DFT results

With r²SCAN+rVV10, we obtain for an As atom (in AsH; bonded to H, and to 2 Ni and 2 Al of the surface) of reacted AsH3 (split into AsH (on Al and Ni) and 2 × H (on Ni)) on bare NiAl(110) surface (coverage 1.08 per nm²) (remark: other products may be lower) a d_As-H of 1.51 Å, an interatomic distance of the As-Ni bond (adsorbate to substrate) of 2.32 Å, an interatomic distance of the As-Al bond (adsorbate to substrate) of 2.49 Å and a z − z(top heavy atom of the adsorbate-free surface) of 1.4 Å.
Calculations on an As atom (bonded to 3 H, and to Al of the surface) of intact adsorbed AsH3 on bare, unpassivated (0001) surface of the α polymorph of Al₂O₃ (coverage 0.73 per nm²) with r²SCAN+rVV10 yield a d_As-H of 1.50 Å, an interatomic distance of the As-Al bond (adsorbate to substrate) of 2.56 Å and a z − z(top heavy atom of the adsorbate-free surface) of 2.8 Å.